DFT results

compound & space group & theory & remark & result \\
\hline
ZnNiSi$_{2}$O$_{6}$ & C2/c & Boltzmann equation in the hybrid HSE06 & without scattering by spins & HSE06 Boltzmann-transport lattice thermal conductivity anisotropy (highest/lowest direction) at 300 K 2.15; smallest principal value of the HSE06 BTE lattice thermal conductivity tensor at 300 K 4.14 W m⁻¹ K⁻¹; Tr(κ$_{ph}$)/3 at 300 K at the HSE06 level 5.78 W m⁻¹ K⁻¹ \\
HfV$_{2}$O$_{6}$ & C2/m & Boltzmann equation in the hybrid HSE06 & without scattering by spins & HSE06 Boltzmann-transport lattice thermal conductivity anisotropy (highest/lowest direction) at 300 K 1.72; smallest principal value of the HSE06 BTE lattice thermal conductivity tensor at 300 K 5.90 W m⁻¹ K⁻¹; Tr(κ$_{ph}$)/3 at 300 K at the HSE06 level 8.01 W m⁻¹ K⁻¹ \\
CoTi$_{2}$O$_{2}$(PO$_{4}$)$_{2}$ & P2$_{1}$/c & Boltzmann equation in the hybrid HSE06 & without scattering by spins & HSE06 Boltzmann-transport lattice thermal conductivity anisotropy (highest/lowest direction) at 300 K 1.34; smallest principal value of the HSE06 BTE lattice thermal conductivity tensor at 300 K 4.08 W m⁻¹ K⁻¹; Tr(κ$_{ph}$)/3 at 300 K at the HSE06 level 4.61 W m⁻¹ K⁻¹ \\
FeV(PO$_{4}$)$_{2}$F$_{2}$ & P-1 & Boltzmann equation in the hybrid HSE06 & without scattering by spins & HSE06 Boltzmann-transport lattice thermal conductivity anisotropy (highest/lowest direction) at 300 K 2.36; smallest principal value of the HSE06 BTE lattice thermal conductivity tensor at 300 K 2.80 W m⁻¹ K⁻¹; Tr(κ$_{ph}$)/3 at 300 K at the HSE06 level 4.35 W m⁻¹ K⁻¹ \\
La$_{2}$SnSe & I4$_{1}$/amd & Boltzmann equation in the hybrid HSE06 & without scattering by electrons; metallic, and in good metals electrons carry most of the heat; the lattice part leaves out scattering by electrons, so may be too high & HSE06 Boltzmann-transport lattice thermal conductivity anisotropy (highest/lowest direction) at 300 K 1.30; smallest principal value of the HSE06 BTE lattice thermal conductivity tensor at 300 K 8.17 W m⁻¹ K⁻¹; HSE06-BTE ⟨κ$_{l}$⟩ at 300 K 9.82 W m⁻¹ K⁻¹; average lattice thermal conductivity at 300 K for a grain size of 20 nm (HSE06) 3.41 W m⁻¹ K⁻¹ \\
NiSO$_{4}$ & Cmcm & Boltzmann equation in the hybrid HSE06 & without scattering by spins & HSE06 Boltzmann-transport lattice thermal conductivity anisotropy (highest/lowest direction) at 300 K 1.43; HSE06 lattice thermal conductivity along the least conductive direction at 300 K 6.58 W m⁻¹ K⁻¹; HSE06-BTE ⟨κ$_{l}$⟩ at 300 K 7.89 W m⁻¹ K⁻¹ \\
Y$_{3}$MoO$_{6}$ & R-3 & Boltzmann equation in the hybrid HSE06 & without scattering by spins & HSE06 Boltzmann-transport lattice thermal conductivity anisotropy (highest/lowest direction) at 300 K 1.20; smallest principal value of the HSE06 BTE lattice thermal conductivity tensor at 300 K 12.72 W m⁻¹ K⁻¹; Tr(κ$_{ph}$)/3 at 300 K at the HSE06 level 14.41 W m⁻¹ K⁻¹ \\
Cu$_{3}$(PO$_{4}$)$_{2}$ & P-1 & Boltzmann equation in the hybrid HSE06 & without scattering by spins & HSE06 Boltzmann-transport lattice thermal conductivity anisotropy (highest/lowest direction) at 300 K 3.60; smallest principal value of the HSE06 BTE lattice thermal conductivity tensor at 300 K 2.79 W m⁻¹ K⁻¹; HSE06-BTE ⟨κ$_{l}$⟩ at 300 K 6.78 W m⁻¹ K⁻¹ \\
ZnMnTi2O6 & R3 & Boltzmann equation in the hybrid HSE06 & without scattering by spins & HSE06 Boltzmann-transport lattice thermal conductivity anisotropy (highest/lowest direction) at 300 K 1.28; HSE06 lattice thermal conductivity along the least conductive direction at 300 K 4.42 W m⁻¹ K⁻¹; HSE06-BTE ⟨κ$_{l}$⟩ at 300 K 5.24 W m⁻¹ K⁻¹ \\
pyrophanite (MnTiO$_{3}$) & R-3 & Boltzmann equation in the hybrid HSE06 & without scattering by spins & HSE06 Boltzmann-transport lattice thermal conductivity anisotropy (highest/lowest direction) at 300 K 1.18; smallest principal value of the HSE06 BTE lattice thermal conductivity tensor at 300 K 6.32 W m⁻¹ K⁻¹; Tr(κ$_{ph}$)/3 at 300 K at the HSE06 level 7.06 W m⁻¹ K⁻¹ \\
GdSbTe$_{3}$ & R3m & Boltzmann equation in the hybrid HSE06+D3 & without scattering by spins & HSE06 Boltzmann-transport lattice thermal conductivity anisotropy (highest/lowest direction) at 300 K 1.60; smallest principal value of the HSE06 BTE lattice thermal conductivity tensor at 300 K 2.11 W m⁻¹ K⁻¹; Tr(κ$_{ph}$)/3 at 300 K at the HSE06 level 2.96 W m⁻¹ K⁻¹ \\
CrTiSbO$_{6}$ & P4$_{2}$nm & Boltzmann equation in the hybrid HSE06 & without scattering by spins & HSE06 Boltzmann-transport lattice thermal conductivity anisotropy (highest/lowest direction) at 300 K 1.11; smallest principal value of the HSE06 BTE lattice thermal conductivity tensor at 300 K 19.60 W m⁻¹ K⁻¹; HSE06-BTE ⟨κ$_{l}$⟩ at 300 K 20.35 W m⁻¹ K⁻¹; average lattice thermal conductivity at 300 K for a grain size of 50 nm (HSE06) 8.6 W m⁻¹ K⁻¹ \\
SrMo$_{2}$O$_{2}$(P$_{2}$O$_{7}$)$_{2}$ & P2$_{1}$/c & Boltzmann equation in the hybrid HSE06 & without scattering by spins & HSE06 Boltzmann-transport lattice thermal conductivity anisotropy (highest/lowest direction) at 300 K 1.09; smallest principal value of the HSE06 BTE lattice thermal conductivity tensor at 300 K 1.78 W m⁻¹ K⁻¹; Tr(κ$_{ph}$)/3 at 300 K at the HSE06 level 1.87 W m⁻¹ K⁻¹ \\
AuCrSe2 & R-3m & Boltzmann equation in the hybrid HSE06 & without scattering by spins & HSE06 Boltzmann-transport lattice thermal conductivity anisotropy (highest/lowest direction) at 300 K 1.60; smallest principal value of the HSE06 BTE lattice thermal conductivity tensor at 300 K 10.85 W m⁻¹ K⁻¹; Tr(κ$_{ph}$)/3 at 300 K at the HSE06 level 13.01 W m⁻¹ K⁻¹ \\
Rb$_{4}$Ni$_{3}$F$_{10}$ & I4/mmm & Boltzmann equation in the hybrid HSE06 & without scattering by spins & HSE06 Boltzmann-transport lattice thermal conductivity anisotropy (highest/lowest direction) at 300 K 2.13; smallest principal value of the HSE06 BTE lattice thermal conductivity tensor at 300 K 1.43 W m⁻¹ K⁻¹; HSE06-BTE ⟨κ$_{l}$⟩ at 300 K 2.50 W m⁻¹ K⁻¹; average lattice thermal conductivity at 300 K for a grain size of 20 nm (HSE06) 1.45 W m⁻¹ K⁻¹ \\
TlCa2IrO6 & C2/m & Boltzmann equation in the hybrid HSE06 & without scattering by spins & HSE06 Boltzmann-transport lattice thermal conductivity anisotropy (highest/lowest direction) at 300 K 6.30; smallest principal value of the HSE06 BTE lattice thermal conductivity tensor at 300 K 1.49 W m⁻¹ K⁻¹; Tr(κ$_{ph}$)/3 at 300 K at the HSE06 level 4.59 W m⁻¹ K⁻¹ \\